| crystal | symmetry | theory | remark | result |
|---|---|---|---|---|
| Ba2 Co1 Ni1 O5 | C2, no. 5 | r2SCAN | - | spin polarisation of the current along its most favourable direction 0.0 %; largest altermagnetic splitting between spin-up and spin-down bands 0.00 eV; mean altermagnetic band splitting 0.000 eV; energy of the lowest non-altermagnetic order relative to the lowest altermagnetic order -7.8 meV per magnetic atom |
| Li3PaSe4 | C2/m | r2SCAN+rVV10 | - | volume 21.6 Å³ per atom |
| Co5 Ni1 | P4/mmm, no. 123 | r2SCAN | - | net magnetization 1.71 μB/atom |
| Li2MnS2 | P-3m1 | r2SCAN | - | mass density 2.75 g/cm^3; ΔE vs. competing phases 54 meV atom⁻¹; cohesive energy (E_coh) 3.76 eV atom⁻¹ |
| Mg3 N2 | R-3c, no. 167 | r2SCAN | - | volume 12.0 Å³ per atom |
| Mg2 O4 Sn1 | P4122, no. 91 | G0W0 with the Bethe-Salpeter equation (from r2SCAN) | estimated for the indirect exciton, with the direct one at 5.46 eV | calculated optical band gap (G0W0-BSE) 5.37 eV |
| B2 O6 Sn1 Zr1 | R-3, no. 148 | derived from the RPA on the volume (on PBEsol's orbitals) | - | ρ_RPA 4.49 g/cm^3 |
| NiThS | P4/nmm | r2SCAN | - | net magnetization 0.00 μB/atom |
| Eu1 Ni2 | P63/mmc, no. 194 | r2SCAN | - | mass density 9.40 g/cm^3; ΔE vs. competing phases 27 meV atom⁻¹; cohesive energy (E_coh) 3.95 eV atom⁻¹; N(EF) 1.26 per eV per atom |
| Ag1 La1 Se2 | Amm2, no. 38 | HSEsol | - | calculated band-gap energy 0.00 eV |
| LuFeF6 | Fm-3m | r2SCAN+U | - | calculated band-gap energy 3.83 eV |
| Ga1 La1 Mn1 | P-62m, no. 189 | r2SCAN | the magnetic order is undecided | maximum magnetic moment on an individual atom 4.21 μB; saturation magnetization 0.00 T; magnitude of the spin polarisation P at the Fermi energy 0.0 %; energy gain of the FM state over the most stable alternative spin configuration -152.6 meV per magnetic atom |